Simulation summary

Calculations on Cu substituting for Pd (11-fold site) in Pd2P in P31m (1 in 18) with EV93 yield a density of states within about 0.4 eV of the Fermi energy of 0.510 states/eV per atom.
With N12, we obtain for Ba6Cu3AlGa20 in C222 (remark: doubtful) a density of states within about 0.4 eV of the Fermi energy of 0.356 states/eV per atom.
With PBEsol, we obtain for the neutral antimony vacancy (site 3 of 4) in In4AlPSb4 in R3m (30-atom supercell) a density of states within about 0.4 eV of the Fermi energy of 0.160 states/eV per atom.
Calculations on the (100) facet of Fr2HgF2Cl2 in I4/mmm (9.9-Å-thick slab) with HSE06 yield a VBM depth below vacuum of 6.43 eV.
Calculations on a lithium substitutional on scandium in rock-salt ScS in Fm-3m (6.25% Li-doped) with TM yield a density of states within about 0.4 eV of the Fermi energy of 0.490 states/eV per atom.
Calculations on NbW4Mo in P3m1 with PBEsol yield a lowest optical phonon frequency at Γ (imaginary shown as negative) of 153.5 cm^-1.
With PBEsol, we obtain for CuCdGaS3 in Cm a bulk elastic modulus of 75 GPa.
Calculations on neutral boron in an interstitial position in Zr2PtGa3 in P63/mmc (36-atom host supercell, chemical potentials taken from the elemental phases) with r²SCAN yield an energy of formation of 1.83 eV.
Calculations on WNi3 in I4/mmm with r²SCAN yield a lattice parameter a of 3.549 Å and a unit-cell edge length c of 7.361 Å.
Calculations on the (100) surface of K3OBr in P4/mbm (10.9 Å film) with AM05 (remark: doubtful: it includes the strain energy of another functional's geometry) yield a surface formation energy of 0.30 J m⁻².
With SG4, we obtain for the (110) surface of NbVMo3 in Cmcm (8.5 Å film) (remark: doubtful: it includes the strain energy of another functional's geometry) a surface formation energy of 3.26 J m⁻².
With r²SCAN, we obtain for the (110) facet of NbW2Ge2Si4 in I4mm (6.9-Å-thick slab) a surface formation energy of 2.13 J m⁻².